DFT results

Crystal, System, Functional, Remark, Result
bare W(110), "reaction MoCp2H2 → MoC10H10* + H* + H* (in which further bonds part too; MoCp2H2 = bis(cyclopentadienyl)dihydridomolybdenum), 1.13 nm² cell, gas at 10 Pa", transition-state theory on rev-vdW-DF2//r2SCAN+rVV10, this method missed its lab check on sticking probabilities; assumes that the H is carried off; no saddle was found; other bonds change too; the adsorbed molecule has a nearly broken bond; the path is probably at a poor site; with estimated vibrations, "log10 of the site-normalised net rate (s⁻¹) at 150 °C, parallel reactions not considered 2.4; log10 of the site-normalised net rate (s⁻¹) at 250 °C, parallel reactions not considered 4.0; log10 of the site-normalised net rate (s⁻¹) at 350 °C, parallel reactions not considered 4.1; log10 of the site-normalised net rate (s⁻¹) at 450 °C, parallel reactions not considered 4.1"
amorphous SiO2 surface model (OH coverage = 4.1 nm⁻²), "band of the O-H stretch of hydrogen-bonded OH bonded to Si (the lower in wavenumber of 2 such; one mode per cell) at the reacting site before the step O-H* + SiMe3(NMe2) → O-SiMe2(NMe2)* + CH4, A_cell = 1.5 nm²", r2SCAN+rVV10, "such values missed their lab check in r2SCAN+rVV10; one small patch, and a learned potential made the glass", ω_harm 3443 cm^-1; harmonic frequency with H replaced by D 2510 cm^-1
bare (0001) β-Si3N4, "surface Si atom (bonded to 3 N, and to C of the adsorbate; 0.2 Å below the adsorbate-free surface's top heavy atom) beside intact adsorbed AlMe2Cl, at a coverage of 0.67/nm²", r2SCAN on r2SCAN+rVV10 geometries, "the surface is metastable, as it has a lower form; at best metastable, as a reacted form is lower", "net Bader charge of the silicon atom in the ground state 3.00 e; Bader charge on Si in the core-hole state, including the charge of the hole 2.77 e"
hydroxylated alpha-Al2O3 (0001) surface with 15.3 bridging OH groups per square nanometre, "reaction O-H* + Si2Cl6 → O-Si(SiCl3)Cl2* + HCl (first ligand exchange; SiCl3 = trichlorosilyl), lateral cell area of 1.37 nm²", RPBE//r2SCAN+rVV10, r2SCAN+rVV10 missed its lab check on barriers; a more strongly bound state lies off this path, "barrier height referenced to the adsorbed state 0.92 eV; overall activation energy, largest rise from any state to a later one, with desorption included 1.49 eV"
"vacancy-compensated Zn-doped wurtzite Al0.75Sc0.25N (Zn on 12.5% of cation sites, vacancies on 4.17% of N sites)", "zero external stress, random alloy modelled by one Al30Sc12Zn6N46 SQS", r2SCAN+rVV10, -, effective coordination number of aluminum 3.9; average bond length lav of Al 1.893 Å; effective coordination number of zinc 3.3; average bond length lav of Zn 1.996 Å; effective coordination number of scandium 3.9; average bond length lav of Sc 2.081 Å
"on Ni(111), the step Ni(CH3C(O)CHC(CH2)O)(a) → Ni(a) + CH3C(O)CHC(CH2)O(a)", -, optB88-vdW//rev-vdW-DF2, this method puts whole depositions too far uphill, "energy change of the surface reaction, each species adsorbed on its own 0.65 eV"
hexagonal lanthanum oxide, "Zn_La, spin state with total moment 1 μB for defect charge -2 and 0 μB for defect charge -3", r2SCAN + one-dimensional multiphonon theory with HSE06 coupling, "one charge is never the lowest (negative U); the carrier changes its orbital on the way; from an extrapolated curve; other routes probably dominate; such values missed their lab check badly, and real capture can be far faster", "σn (direct multiphonon, 300 K, q = -2) 1.5e-21 cm²"
"initially bare monoclinic HfO2(-111), after adsorbing 0.8 HCl per nm²", 1.31 nm² cell, r2SCAN+rVV10, from a provisional projection, mean ICOHP for H-O pairs where the added H binds to 1 O -9.20 eV; average H–O ICOBI of added H atoms coordinated to 1 O 0.78
"a-Si2N2O slab carrying 1.7 NH2, 3.4 OH and 3.4 NH per nm² of surface", "etch step (*NH)2(*O)Si(OH) + HCl(g) → (*NH)(*O)SiCl(OH) + *NH2 (HCl breaking the Si-N back bond), 1.18 nm² slab cell, reaction at the Si with starting bonds of 1.62 and 1.66 Å to O and 1.70 and 1.73 Å to N, of which the 1.73 Å one is cleaved", r2SCAN+rVV10, "not checked against measurements; its edge-sharing tetrahedra may be unusually reactive; one patch of a glass that a learned potential made; one site of one small amorphous model; the surface is metastable, as it has a lower form", product energy relative to the separated reactants -0.64 eV
a-InGaZnO (In:Ga:Zn = 5:1:3), "O atom (neighbours Zn at 1.96 Å (which has 4 O), Zn at 2.09 Å (5 O), In at 2.16 Å (6 O), In at 2.18 Å (6 O)), sample 1, generated by quenching, no defect introduced", r2SCAN ΔSCF, not checked against measurements; a learned potential made the glass, XPS chemical shift ΔEb of the O 1s level relative to its mean in the defect-free film 0.14 eV
"F-doped amorphous In-Ga-O (one F_O, In:Ga = 1:2)", O site originally coordinated by Ga (1.78 Å) and two In (2.05 and 2.12 Å), HSE06 (relaxed in HSE06), a learned potential made the glass; not checked against measurements; one site in one model, "reaction energy for filling the oxygen vacancy with ½F2 (charge state 0 → +1, Fermi level at the CBM, negative if favorable) -3.83 eV; reaction energy for filling the oxygen vacancy with ½F2 (charge state +2 → +1, Fermi level at the CBM, negative if favorable) -5.49 eV"
amorphous In-Zn oxide (In:Zn = 1:5), "O atom (bonded to 4 Zn; 3.43 Å from the defect) at interstitial H (charge -1; as H on metal; nearest metals Zn at 1.6 Å, Zn at 1.7 Å, Zn at 2.4 Å, Zn at 2.6 Å and Zn at 3.1 Å)", HSE06 on r2SCAN geometries, such values missed their lab check; a learned potential made the glass; usually not the lowest form at this charge, ¹⁷O C_Q -2.38 MHz